Calculated properties

PBE gives Ga7N3As3Bi [R3m] a cell volume per atom of 19.3 Å3/atom.